First-principles data

gaseous Hdmap, name: 1-dimethylamino-2-propanol / r2SCAN-D4//ωB97X-D3(BJ) / AIE: 7.26 eV
SiO2 on 4H-SiC(11-20), Si atom (bonded to 4 O at 1.61 to 1.62 Å; 3.6 Å from the defect's centre; 3.3 Å into the amorphous SiO2 from the interface) at interstitial C (charge 0; 4.7 Å into the amorphous SiO2 from the interface) in a stack / HSE06 (remark: one small model of the interface) / IAO atomic charge of silicon in the electronic ground state: 1.84 e
reaction Ru(cymene)(tmm)* + O* → Ru(cyclo[C(C(CH3)2)CHCHC(CH3)CHCH])(tmm)* + OH* on Ru(0001), cymene: p-cymene, tmm: trimethylenemethane / RPBE//rev-vdW-DF2 (remark: only an estimate, as no saddle converged) / E_act vs. separately adsorbed reactants: 1.56 eV
polar orthorhombic (Pca21) HfO2 with Ca on 3.12% of the cation sites and compensating vacancies on 1.56% of the O sites, (111) film at 0% biaxial strain, one quasi-random Hf31CaO63 cell, uniform polarization reversal with oxygen crossing the cation planes, through Pbcm / LDA (remark: the same calculation in r2SCAN+rVV10 missed its lab check; real films switch at far lower fields) / intrinsic coercive field from the maximum slope of the switching path, forward: 21.7 MV/cm / Ec,int from the path's maximum slope, backward direction: 20.0 MV/cm
surface reaction CHNH(ads) → HCN(ads) + H(ads) on the Mo/N-terminated (001) plane of β-Mo₂N / harmonic transition-state theory on r2SCAN+rVV10//rev-vdW-DF2 (remark: the same calculation in rev-vdW-DF2 missed its lab check on barriers) / log10 of the forward rate coefficient in s⁻¹ at 200 °C: 2.5 / log10 of the forward rate coefficient in s⁻¹ at 300 °C: 4.4 / log10 of the forward rate coefficient in s⁻¹ at 400 °C: 5.8 / lg(k_rev/s⁻¹) at 300 °C, site-normalised, unit coverages: 2.8
α-Al₂O₃, gallium incorporated on the aluminum sublattice (GaAl), charge -1, spin 1/2, about C3 symmetry, nucleus: O with 3 Al at 1.81 to 1.92 Å, 2.26 Å from the atom with the most spin, mean of 3 alike / DD-PBE0 on HSE06 geometries (remark: this charge is never the stable one) / isotropic ¹⁷O HFCC: -52.8 MHz / ¹⁷O axial hyperfine parameter b with A∥ = a + 2b: -5.53 MHz / CQ(¹⁷O): 2.43 MHz / ∫(ρ↑ − ρ↓) dV over the atom's Voronoi cell: 0.039 electrons
w-AlN, nitrogen vacancy (VN), charge +2, spin 1/2, about C3v symmetry, nucleus: Al with 4 N at 1.86 to 1.93 Å, 5.1 Å from the atom with the most spin, mean of 3 alike / HSE06 (remark: the isotropic part lacks core polarization) / a_iso(²⁷Al): 2.85 MHz / axial part b of the aluminum-27 hyperfine interaction (A∥ = A_iso + 2b): 0.42 MHz
gas-phase dissociative ionization e⁻ + GeMe2(iPr) → GeMe(iPr) + CH3⁺ + 2 e⁻ / r2SCAN-D4//ωB97X-D3(BJ) (remark: not checked against measurements) / thermochemical threshold at 0 K: 12.25 eV
clean amorphous InGaZnO₄, Si atom (in Cl5Si2; bonded to 2 Cl and Si, and to O of the surface) of reacted Si2Cl6 (split into Cl5Si2 (on O and Zn) and Cl (on Ga)), coverage 0.86 per nm² / r2SCAN on r2SCAN+rVV10 geometries (remark: one small patch, and a learned potential made the glass; other products may be lower) / Q_Bader of Si (ground state): 2.58 e / atoms-in-molecules (AIM) charge on Si with the core vacancy present and its charge counted: 1.75 e / ΔN_Bader of the adsorbate (core-hole state minus ground state, overestimates charge transfer): 0.28
reaction Co(Me-amd)2* → Co(CH3NC(CH3)NCH2)(Me-amd)* + H* on Al/Co-terminated CoAl(110), Me-amd: N,N'-dimethylacetamidinate / optB88-vdW//rev-vdW-DF2 (remark: this method puts whole depositions too far uphill) / reaction energy relative to isolated adsorbed species, without coadsorbate interactions: -0.21 eV
InP (F-43m), in shear on (001) along [110], other stresses relaxed / r²SCAN (remark: not checked against measurements) / shear strain (engineering) at peak stress: 31.5 %
gas-phase reaction Si(NMe2)3(SH) → Si(NMe2)3 + SH / r2SCAN-D4//PBE0-D3(BJ) (remark: not checked against measurements) / reaction enthalpy for bond cleavage at 298 K: 378.6 kJ/mol
GaN(101̄0) with NH₂ on every surface Ga and H on every surface N, one per atom, reaction N-H* + N-GaMe2* → (N)2GaMe* + CH4 (later ligand exchange; following N-H* + GaMe3 → N-GaMe2* + CH4; the grafted Ga is bonded to one N and one NH2 of the surface), 0.99 nm² cell / transition-state theory on rev-vdW-DF2//r2SCAN+rVV10 (remark: r2SCAN+rVV10 missed its lab check on barriers; a lower path may exist) / log10[k(100 °C)/s⁻¹]: -8.6 / log10[k(200 °C)/s⁻¹]: -4.1 / log10[k(300 °C)/s⁻¹]: -1.2 / log10[k(400 °C)/s⁻¹]: 0.9
unsupported (100) nanosheet comprising 6 cationic layers of m-ZrO₂ (P21/c), with 2 × (O replaced by 2 F) on each face per 28 Å² cell / HSE06 on r2SCAN+rVV10 geometries (remark: not checked against measurements; the k-mesh can miss a band edge) / IP (average of both sides): 8.18 eV / depth of the conduction band minimum below the vacuum level, averaged over both faces: 3.01 eV / calculated Eg (counting any surface states): 5.18 eV
homogeneous gas reaction MoO₂I₂ + SiH₂ → MoO₂(SiH₂I)I (bond insertion) / ωB97X-D3(BJ) (remark: a species has a lower, rearranged form; the bond is only partly broken in the product) / Hirshfeld atomic charge q(Mo) in the product: 0.64 e / Hirshfeld atomic charge q(Si) in the product: 0.20 e
the gas-phase dissociative electron attachment e⁻ + SiFClBr2 → SiFBr2 + Cl⁻ / ωB97M-V//ωB97X-D3(BJ) (remark: not checked against measurements) / thermochemical threshold at 0 K: 1.16 eV
gaseous SnMeCl3 / PBE0-D3(BJ) / coordination bond length Sn-C, central atom to ligand: 2.114 angstrom / coordination bond length Sn-Cl, central atom to ligand: 2.311 angstrom / intrinsic atomic orbital charge on the central Sn: 1.29 e / net Bader charge on the Sn center: 1.93 e
the gas-phase dissociative electron attachment e⁻ + NiO2 → NiO⁻ + O / r2SCAN-D4//ωB97X-D3(BJ) (remark: not checked against measurements; a ground state's spin is unsure) / thermochemical threshold at 0 K: 1.71 eV
antiparallel bilayer SnSe₂ with AbC AcB stacking, sites lettered from the bottom, anions in capitals / LDA (remark: not checked against measurements) / valence-band maximum (VBM) vs. vacuum above the slab: -5.998 eV / conduction band edge Ec relative to the vacuum level on the upper side: -5.503 eV
gas-phase dissociative electron attachment e⁻ + GeMe2(OH)2 → GeMe(OH)2⁻ + CH3 / B2GP-PLYP-D3(BJ)//ωB97X-D3(BJ) (remark: not checked against measurements) / thermochemical threshold at 0 K: 1.58 eV
gas-phase P⁻ formation from P(SiH₃)⁻ by SiH₃ elimination / ωB97M-V//ωB97X-D3(BJ) (remark: not checked against measurements) / fragmentation energy at 0 K: 3.59 eV
the first transition state in the aqueous cleavage of the Ge-O bond of Ge(OH)F2-OGe(OH)3 (a cluster model of GeO2) by HCl, 3 further explicit waters, etchant at 1 mol/L, its parts already together, associative path; at this point: Ge-Cl forms / ωB97M-V/SMD//B3LYP-D4 / WBI of the Ge–O bond to the leaving group: 0.80 / IAO charge on the central Ge atom: 1.87 e / intrinsic atomic orbital (IAO) charge of the departing oxygen: -0.92 e / WBI(Ge–Cl, forming): 0.14
Ni₅Al₃ (Cmmm), substitutional Ni on the Al sublattice paired with a single Al vacancy, with the a axis shorter than b / PBEsol (remark: the same calculation in r2SCAN missed its lab check on diffusion in compounds; a lower form of the defect may exist) / migration barrier along c: 1.54 eV / Q∥c (formation plus migration), stoichiometric crystal at 300 °C: 3.53 eV
polar o-phase (Pca21) ZrO₂ (100) film with 6 layers of metal ions and vacuum on both sides, polar axis c, 1×2 cell, bare, doped with 1 Sr for Zr and 1 O vacancy per 51 Å² cell, dopants in the middle layers / LDA on r2SCAN+rVV10 geometries (remark: not checked against measurements; the doped film is only metastable) / dopant solution energy (rocksalt SrO consumed, monoclinic ZrO₂ formed): 1.007 eV per Sr / absolute value of the change in the vacuum potential jump on dopant incorporation: 0.46 eV